Formula  Symmetry  System  Theory  E_f [eV]
ZnAg2GeTe4  I-42m, No. 121  neutral Zn_{Ge}, vs. pure elements, 32 atoms/cell  PBEsol  -0.34